L10 CuPd (P4/mmm) by r2SCAN (remark: doubtful: it includes the strain energy of another functional's geometry) -> mixing energy relative to Pd and Cu in the Fm-3m structure -135.9 meV/atom